Sn11Li8SBr32 in C2/m by HSEsol => E_form -0.97 eV/atom
SnIn2HgP4 in I-4 by a learned potential, on slabs that it relaxed and DFT didn't => mean surface energy γ of the equilibrium morphology (slabs relaxed by ML force field, not by DFT) 0.84 J/m2, relative area of the predominant {hkl} family on the equilibrium crystal shape (ECS), from MLIP-optimized slabs without DFT reoptimization 33 %, flatness of the Wulff polyhedron based on surface slabs relaxed only with a machine-learned force field 1, equilibrium crystal shape (ECS) elongation from MLFF-relaxed slabs without DFT relaxation 1.01, Wulff shape sphericity (MLIP-relaxed slabs, no DFT relaxation) 0.96
MnN in Fm-3m, spin-restricted by r2SCAN meta-GGA => volume per atom 7.9 A^3/atom
Ru27La8CaSi17C in Cm by r2SCAN meta-GGA => total magnetic moment per atom 0.00 μB/atom
PdHf3Sb7 in P21/m by r2SCAN meta-GGA => volume per atom 23.2 A^3/atom
Mg4NiO5 in Fdd2 by r2SCAN meta-GGA => E_form -2.54 eV/atom
Al2MnGeN4 (010) surface in Pmn21 by r2SCAN meta-GGA => surface energy 1.94 J/m2
K5As4 in P21/c by r²SCAN+rVV10 => weighted surface energy γ̄ (Wulff shape) 0.24 J/m2, Wulff area fraction of the main facet family 23 %, flatness of the equilibrium crystal shape 1.3, elongation of the equilibrium crystal habit 1.16, sphericity of the Wulff shape 0.90, formation energy of a 5-nanometer particle -0.406 eV/atom